Compound  Theory  Density of states within about 0.2 eV of the Fermi level [states/eV per atom]
ZrNiAl-type YPdAl  PBE  0.699